Simulation summary

When a substitutional Ni impurity at the Zr site (Ni_Zr) in m-zirconium oxide (Q = +2, S = 1, ~C1) is calculated with r2SCAN on HSE06 geometries (remark: a lower, rearranged state exists), the net spin on all the Ni atoms is -0.01 electrons, the net spin on all the O atoms is 2.07 electrons and the net spin on all the Zr atoms is -0.06 electrons. We ran PBEsol on HSE06 geometries on Ni on Sn's site in rutile SnO2 [P42/mnm] (charge -2, spin 1, about D2h symmetry) (remark: not a gapped ground state in this method) and found that its net spin on all the Ni atoms is 1.69 electrons, its net spin on all the O atoms is 0.40 electrons and its net spin on all the Sn atoms is -0.09 electrons.